Simulation summary

Task: estimate the PBEsol result for monoclinic Si3CO8 (C2).
Answer: B0 33 GPa

Task: estimate the PBE result for monoclinic InGa3N4 (Pm) (uniaxial [010] strain of +1%) (remark: doubtful).
Answer: low-frequency dielectric constant 13.1

Q: What does PBEsol+D3 give for SnSiS4 (C2) (remark: doubtful: it relaxed to a cell whose proportions differ from the given one's by over 8%)?
A: The electron band mass is 0.70 m0.

Q: What does RPBE give for trigonal GeSi2C2Sn (P3m1) (uniaxial [11-20] strain of +1.6%)?
A: The theoretical energy gap is 0.00 eV.

Q: What does LDA give for FeNi2Ge (P4/mmm) (+2% biaxial strain in the (001) plane, other dimensions held) (remark: not the ground state)?
A: The theoretical energy gap is 0.00 eV.

Task: estimate the PBEsol result for tetragonal Sr2ZrTiO6 (P4/mmm).
Answer: formation energy per atom -3.27 eV atom⁻¹

Q: What does PBE give for rhombohedral InBN2 (R3m) (remark: doubtful)?
A: The low-frequency dielectric constant is 76.9.

Q: What does LDA give for hexagonal-diamond Ge?
A: The lowest optical phonon frequency at Γ (imaginary shown as negative) is 53.77 cm-1.

Q: What does TPSS give for hexagonal LaIn2Bi2As (P-6m2) (P = 1 GPa) (remark: doubtful)?
A: The mean density of states in a window of roughly ±0.2 eV centred on EF is 0.121 states/eV per atom.

Q: What does SevenNet-0+D3(BJ) (machine-learned potential) give for tetragonal LaYAl2O6 (I-42m)?
A: The lowest optical phonon frequency at Γ (imaginary shown as negative) is -107.9 cm-1.

Q: What does MACE-MPA-0 (machine-learned potential) give for tetragonal BaPbSn2O6 (P4/mmm) (+3.6% shear deformation between [100] and [001])?
A: The elastic strain energy is 4.506 meV per atom and the shear stress τ is 2.807 GPa.

Q: What does GFN1-xTB (tight binding) give for normal spinel MgGa2O4 (-3% isotropic strain within the (001) plane)?
A: The volume is 10.8 A^3/atom.

Task: estimate the PBEsol result for tetragonal Mn3NiC (P4/mmm) (fixed Mn3NiN cell) (remark: doubtful).
Answer: mean density of states in a window of roughly ±0.2 eV centred on EF 0.623 states/eV per atom, spin polarization near the Fermi level 50.41 % and largest atomic spin magnetic moment 3.468 μ_B

Q: What does PET-MAD-S 1.6 (machine-learned potential) give for hexagonal LaAgZn (P-6m2)?
A: The volume is 23.5 A^3/atom.

Task: estimate the r²SCAN+rVV10 result for ZnSiN2 (P-6m2).
Answer: mean density of states in a window of roughly ±0.2 eV centred on EF 0.255 states/eV per atom and average band velocity magnitude at EF 5.150 10⁵ m/s

Q: What does LDA give for rhombohedral LiNa3O2 (R-3m) (remark: doubtful)?
A: The mh* (harmonic average over directions) is 3.073 m0.

Task: estimate the PET-OMat-S+D3(BJ) (machine-learned potential) result for CdI2-type HfSe2 (uniaxial [11-20] strain of -1.5%).
Answer: lowest optical phonon frequency at Γ (imaginary shown as negative) 86.73 cm-1

Task: estimate the PBE result for AlGa3P3As (Cm).
Answer: formation energy per atom -0.48 eV atom⁻¹

Task: estimate the LDA result for rock-salt AgF (Fm-3m) (uniaxial [001] strain of +2.4%).
Answer: ρ 7.648 g/cm3, mean nearest-neighbour distance 2.370 Å, min. F–1NN distance 2.370 Å, first-shell F bond distance (max.) 2.451 Å and average lateral strain -0.989 %
When unstrained AgF (rock salt (B1), Fm-3m) is measured, the density is 7.076 g/cm³.

Task: estimate the rev-vdW-DF2 result for ScB3N4 (Imm2) (at 3 GPa) (remark: doubtful).
Answer: mh* (harmonic average over directions) 0.933 m0

Q: What does vdW-DF-cx+U give for tetragonal YGdV2O6 (P4/mmm) (fixed LaGdV2O6 cell) (remark: doubtful)?
A: The spin polarization near the Fermi level is 52.52 %.

Q: What does LDA give for ZnTiWO6 (Cm) (-1% uniaxial strain along [100]) (remark: doubtful)?
A: The mh* (harmonic average over directions) is 1.867 m0.

Q: What does PBE give for rhombohedral Si5CGe4 (R3m) (+2% isotropic strain within the (0001) plane)?
A: The mean density of states in a window of roughly ±0.2 eV centred on EF is 0.067 states/eV per atom, the elastic strain energy is 8.845 meV per atom and the average in-plane stress (σxx + σyy)/2 (tensile > 0) is 3.498 GPa.

Q: What does PBEsol0 give for monoclinic Al5InN6 (P2/m)?
A: The theoretical smallest valence-to-conduction band gap at the same k-point is 5.423 eV.